With MACE-MPA-0 (machine-learned potential), we obtain for triclinic Fe₄Mn (space group P1̄, #2) an atomic volume of 11.5 A^3/atom.

Calculations on monoclinic Cd₃Se₂Te₂Zn (space group C2, #5) with rMS-RPBEl yield an atomic volume of 30.8 A^3/atom.

With r2SCAN+SOC, we obtain for Nb2Ru2CN (space group Imma) an atomic volume of 12.1 A^3/atom.

With HSE, we obtain for orthorhombic As₂BaCdSr (space group Cmc2₁, #36) an atomic volume of 30.7 A^3/atom.